First-principles data

PBEsol0 gives Ga$_5$P$_2$As$_2$Sb (space group #119) a calculated bandgap energy of 1.93 eV.